## C (space group Fd-3m), interstitial Fe, charge +2, no free-carrier scattering, 1e20 defects/cm³, 300 K, relaxation-time approximation
HSE06 (partly with r²SCAN force constants) + T-matrix and Boltzmann transport results
remark: the same calculation in r2SCAN missed its lab check on dopants that give free carriers; from a small supercell, whose images affect the defect strongly
phonon frequency f_50 at 50% of the accumulated κph: 8.4 THz
phonon mean free path at 50% cumulative thermal conductivity: 98 nm